Computed values

crystal  method  remark  result
amorphous Ti62Zr38 oxide  r2SCAN+rVV10  a learned potential made the glass  dens. 4.588 g/cc; tensile modulus 134 GPa; average cation coordination 6.08; average nearest-neighbor bond length 2.027 Å; formation energy per atom -3.44 eV atom⁻¹
52.7In2O3-32.1HfO2-15.3WO3 glass (mol%)  r2SCAN+rVV10  a learned potential made the glass  dens. 7.458 g/cc; tensile modulus 108 GPa; average cation coordination 5.80; average nearest-neighbor bond length 2.114 Å; formation energy per atom -2.29 eV atom⁻¹
Ge17S67Te16 glass  r2SCAN+rVV10  a learned potential made the glass  dens. 3.134 g/cc; tensile modulus 12.9 GPa; mean coordination number ⟨r⟩ 2.36; average nearest-neighbor bond length 2.273 Å; formation energy per atom -0.0868 eV atom⁻¹
As17Sb13Se70 glass  r2SCAN+rVV10  a learned potential made the glass  dens. 4.699 g/cc; tensile modulus 17.5 GPa; average nearest-neighbor bond length 2.497 Å; formation energy per atom -0.0394 eV atom⁻¹